Computed values

GaMgBa3 in Cmcm, #63 by r²SCAN+rVV10 → ΔHf -0.19 eV atom⁻¹